Calculated properties

| formula | case | theory | remark | result |
|---|---|---|---|---|
| tetragonal (P42/nmc) ZrO2 with Pb on 3.12% of the cation sites and compensating vacancies on 1.56% of the O sites | stress-free, one quasi-random Zr31PbO63 cell | r2SCAN+rVV10 | - | mean Born effective charge of Pb 3.27 e; mean Born effective charge of Zr 5.45 e; mean Born effective charge of O -2.73 e |
| P42/nmc-phase ZrO2 whose cation sites are 9.38% Pb and whose O sites are 4.69% vacant, the vacancies compensating the dopant | zero stress, one Zr29Pb3O61 special quasirandom structure (SQS) | r2SCAN+rVV10 | the tetragonal cell is distorted, and is tetragonal only on average | mean Born effective charge of Pb 3.45 e; mean Born effective charge of Zr 5.42 e; mean Born effective charge of O -2.75 e |
| polar Pca2₁ phase of Hf0.5Zr0.5O2 with 6.25 cat.% Pb and compensating vacancies on 3.12% of O sites | zero stress, one Hf15Zr15Pb2O62 special quasirandom structure (SQS) | r2SCAN+rVV10 | - | mean Born effective charge of Pb 3.37 e; mean Born effective charge of Hf 5.25 e; mean Born effective charge of Zr 5.33 e; mean Born effective charge of O -2.67 e |